Computed values

Q: What does harmonic transition-state theory on rev-vdW-DF2 give for the bond scission of adsorbed SiHOCH3 that gives CH3O* and SiH* on the Si-terminated (10-12) surface of TaSi2 (remark: this method missed its lab check on barriers)?
A: The log10 of the reverse rate coefficient in s⁻¹ per surface site at 300 °C, for unit coverages of the reacting species is 8.5.

Q: What does RPBE//rev-vdW-DF2 give for *Mo(C2H5)I3 → *Mo(C2H4)I3 + *H over Mo(110)?
A: The reaction barrier measured from the adsorbed reactant is 1.00 eV.

Task: estimate the r2SCAN+rVV10 result for the band of the bend of AsH bonded to As and two Ga (the lower in wavenumber of 2 such; 4 modes per cell) on GaAs(100)-(2×2), ending in As dimers with one H each (slab model with a cell area of 1.3 nm²).
Answer: harmonic frequency ω of the band's lowest-frequency mode 546 cm^-1 and harmonic wavenumber of the highest mode in the band 554 cm^-1

Task: estimate the DFT (r2SCAN) result for an O atom (bonded to 4 In; 3.60 Å from the defect) at interstitial H (charge +1; as a hydroxyl; nearest metals Ga at 2.4 Å, Zn at 2.7 Å, In at 2.7 Å, Ga at 2.8 Å and In at 3.0 Å) in amorphous multicomponent oxide with In, Ga and Zn cations in a mole ratio of 1:2:1 (remark: such values missed their lab check; a learned potential made the glass).
Answer: nuclear quadrupole coupling constant C_Q of ¹⁷O 2.16 MHz and asymmetry parameter η of the electric field gradient tensor 0.62